DFT (PBEsol) gives Tl2ZrF6 (P-3m1, #164) ((0001) in-plane biaxial strain of +3%) a lowest q = 0 optical phonon frequency ν_opt (minus sign if imaginary) of -41.00 cm⁻¹, a relative permittivity εr (electronic contribution, averaged over directions) of 2.998, a n_avg (long-wavelength limit, mean over directions) of 1.732 and a refractive index difference ne − no of -0.042.